Simulation summary

Task: estimate the r2SCAN meta-GGA result for cubic IrTaSi in F-43m.
Answer: cohesive energy with spin-orbit coupling 7.03 eV/atom

Q: What does r²SCAN+U+rVV10 give for trigonal Mg4NiO6H2 in P-3m1?
A: The other spins edge below the valence band top is 0.54 eV and the other spins edge above the conduction band bottom is 0.14 eV.